[Pb(SO$_{4}$)(H$_{2}$O)$_{3}$](aq), seesaw, singlet, ligand bound by 1 sulfuryl O; ligand, in any protonation state: sulfate | B3LYP-D4/C-PCM with 12 explicit outer waters | mean bond length from Pb to the ligand's sulfuryl O 2.443 Å | average Pb–O$_{w}$ bond distance 2.527 Å | number of hydrogen bonds donated to outer-sphere water molecules 4 | hydrogen-bond number N$_{HB}$ (donor: outer waters, acceptor: solute) 6